Ni3Mo (#123) was studied in r2SCAN, where its electronic DOS in a window of about ±0.4 eV centered on the Fermi energy equals 1.112 states/eV per atom.

tetragonal barium molybdate(VI) was studied in PBEsol (remark: doubtful: two programs disagree under PBEsol), where its hole conductivity effective mass (directional harmonic mean) equals 3.163 m0.

CuIr2Co2Fe3 (#123) (superlattice with a 2 + 2 repeat) was studied in PBEsol, where its volumetric mass density equals 12.80 g/cc, its mean distance to the closest neighbouring atom equals 2.463 Å, its a-axis length equals 4.040 Å, its c-axis length equals 11.66 Å, its average distance between Ir and its 12 nearest neighbours equals 2.662 Å and its average distance between Co and its 12 nearest neighbours equals 2.558 Å.

Within PET-OMat-S (machine-learned potential), SnCr6Ge (#164) (superlattice with a 2 + 2 repeat) is found to have a mean atomic volume of 13 Å³ per atom.

Within LDA, GaAlNb2Zr2 (#99) (superlattice with a 1 + 1 repeat) is found to have a computed band gap E_g of 0.0 eV.

Within PBEsol, Zr6GeBi2 (P-6) is found to have an electronic DOS in a window of about ±0.4 eV centered on the Fermi energy of 0.742 states/eV per atom.

A freestanding sheet of Sb2SSe2 (bilayer, 0° twist, Se atop Se) was studied in HSE03, where its CBM depth below vacuum equals 4.8 eV.

Within optPBE-vdW, PdAuNiSn2 (P3m1) (remark: doubtful: it includes the strain energy of another functional's geometry) is found to have an E_form of -0.2 eV atom⁻¹.